Calculated properties

crystal, space group, system, theory, emission bandwidth at 300 K for electron capture by a center of charge +1 [eV]
GaAl3P4, P-43m, "Ir on Al's site, an ordered alloy", HSE06, 0.25